We ran r2SCAN meta-GGA on a (100) film of SrMgAg (about 9 Å thick (on the ordered crystal's own axes)) and found that its density of states within about 0.2 eV of the Fermi level is 0.541 states/eV per atom.